Simulation summary

[rVV10] cubic RbBH4 (F-43m, no. 216): bulk modulus K = 16 GPa [experiment: RbBH4 (Fm-3m): bulk modulus = 14.5 GPa]